Calculated properties

r2SCAN gives tetragonal TaW₂Si [P4/nmm, #129] a density of 15.39 g/cm³, an energy above competing phases of 183 meV/atom, a cohesive energy of 7.29 eV/atom and a states at Fermi level of 0.36 per eV per atom.
r2SCAN gives tetragonal W₇Ge [P4/mmm, #123] a density of 18.01 g/cm³, a cohesive energy of 7.30 eV/atom and a states at Fermi level of 0.508 per eV per atom.
r2SCAN gives double perovskite Ba₂YSbO₆ a density of 6.44 g/cm³, an energy above competing phases of -110 meV/atom and a cohesive energy of 5.73 eV/atom.
r2SCAN gives L10 PdAg a density of 11.12 g/cm³, an energy above competing phases of 16 meV/atom, a cohesive energy of 3.55 eV/atom and a states at Fermi level of 0.37 per eV per atom.
PBEsol gives cubic BiAs₃O₆ [P4₃32, #212] a density of 5.32 g/cm³ and an energy above competing phases of 31 meV/atom.
r2SCAN predicts that monoclinic ScWN₃ [C2/c, #15] has a density of 6.44 g/cm³, an energy above competing phases of 19 meV/atom and a cohesive energy of 6.40 eV/atom.
r2SCAN predicts that trigonal Sc₆Al₄B₉ [P3m1, #156] has a density of 3.38 g/cm³, an energy above competing phases of 65 meV/atom, a cohesive energy of 5.68 eV/atom and a states at Fermi level of 0.33 per eV per atom.
r2SCAN predicts that gamma-Ni (no spin) has a density of 9.38 g/cm³, a cohesive energy of 4.53 eV/atom and a states at Fermi level of 3.422 per eV per atom. In the lab, Ni (Fm-3m) shows a cohesive energy of 4.46 eV per atom (heat of atomization). In the lab, Ni (cubic close-packed, Fm-3m) shows a density of 8.902 g/cm³ (298 K).
r2SCAN gives orthorhombic WIr₈Tl [Cmmm, #65] a density of 19.46 g/cm³, an energy above competing phases of 114 meV/atom and a states at Fermi level of 0.64 per eV per atom.
r2SCAN+rVV10 predicts that tetragonal LiBaAl₃N₄ [P4₂/m, #84] has a density of 4.33 g/cm³, an energy above competing phases of 34 meV/atom and a cohesive energy of 5.15 eV/atom.
r2SCAN+rVV10 predicts that cubic Ag₂MgCl₄ [Fd-3m, #227] has a density of 3.89 g/cm³, an energy above competing phases of 63 meV/atom and a cohesive energy of 3.19 eV/atom.
r2SCAN gives CaRhPd6 [P63/mmc] a density of 10.37 g/cm³, an energy above competing phases of 53 meV/atom, a cohesive energy of 4.25 eV/atom and a states at Fermi level of 1.05 per eV per atom.
PBEsol gives rhombohedral Ni₂InSn₂Sb [R-3m, #166] a density of 8.26 g/cm³, an energy above competing phases of 43 meV/atom and a states at Fermi level of 0.47 per eV per atom.
r2SCAN predicts that LiAlSi2O6 [C2/c] has a density of 3.17 g/cm³ and a cohesive energy of 6.18 eV/atom. As measured, it has a density of 3.188 g/cm³ (spodumene, 298 K, X-ray).
HSE06 gives Ho₂V₂O₇ pyrochlore a density of 7.36 g/cm³ and an energy above competing phases of 49 meV/atom.
PBEsol predicts that Cu5S3 [P63/mmc] has a density of 5.36 g/cm³, an energy above competing phases of 69 meV/atom and a states at Fermi level of 0.29 per eV per atom.
r2SCAN gives orthorhombic CdIn₂GeN₄ [Pmn2₁, #31] a density of 6.81 g/cm³, an energy above competing phases of -3 meV/atom and a cohesive energy of 3.72 eV/atom.
PBEsol predicts that α-quartz SiO2 [P3221] has a density of 2.60 g/cm³ and an energy above competing phases of -318 meV/atom. As measured, it has a density of 2.66 g/cm³ (quartz, amethyst variety).
HSE06 predicts that rhombohedral TlMn₁₅S₁₅Cl [R3m, #160] has a density of 4.36 g/cm³ and an energy above competing phases of 124 meV/atom.
r2SCAN+rVV10 predicts that tetragonal CsKAl₆O₄N₄ [I-42d, #122] has a density of 3.84 g/cm³, an energy above competing phases of 147 meV/atom and a cohesive energy of 5.54 eV/atom.
r2SCAN+rVV10 predicts that triclinic Cs₂Sb₂As₄Te [P-1, #2] has a density of 4.43 g/cm³, an energy above competing phases of 99 meV/atom and a cohesive energy of 2.78 eV/atom.
r2SCAN predicts that orthorhombic Mo₁₃C₁₀ [Immm, #71] has a density of 8.89 g/cm³, an energy above competing phases of 129 meV/atom, a cohesive energy of 6.50 eV/atom and a states at Fermi level of 0.33 per eV per atom.
r2SCAN predicts that monoclinic Co₃Ir₇ [C2/m, #12] has a density of 18.92 g/cm³, an energy above competing phases of 41 meV/atom, a cohesive energy of 6.36 eV/atom and a states at Fermi level of 1.01 per eV per atom.
r2SCAN gives ScRu2 [Fd-3m] a density of 8.46 g/cm³, an energy above competing phases of 45 meV/atom, a cohesive energy of 5.90 eV/atom and a states at Fermi level of 0.80 per eV per atom.